Calculated properties

Within r2SCAN meta-GGA, a Ga vacancy with added 2 H near the interface of amorphous SiO2 on amorphous InGaZnO4 (model 2) (2.4 Å into the amorphous InGaZnO4 from interface 1) (remark: one site in one model; includes a wider rearrangement of the stack; the defect moves or rebonds away from this site; not checked against measurements) is found to have an Eb relative to 2 free H atoms (positive if bound), at fixed charge q = +1 of 8.31 eV.
Within r2SCAN meta-GGA, an O vacancy with added 2 H near the interface of amorphous Al2O3 on amorphous InGaZnO4 (6.6 Å into the amorphous InGaZnO4 from interface 2) (remark: one site in one model; a lower structure may be missing; includes a wider rearrangement of the stack; not checked against measurements) is found to have an Eb relative to 2 free H atoms (positive if bound), at fixed charge q = +2 of 5.59 eV.
an O vacancy with added 2 H near the interface of amorphous Al2O3 on amorphous InGaZn4O7 (1.9 Å into the amorphous Al2O3 from interface 1) was studied in HISS (remark: one site in one model; a lower structure may be missing; not checked against measurements), where its Eb relative to 2 free H atoms (positive if bound), at fixed charge q = +2 equals 4.29 eV and its binding energy of 2 H relative to free atoms (positive = bound), with the Fermi level at the conduction band minimum of amorphous InGaZn₄O₇ equals 4.29 eV.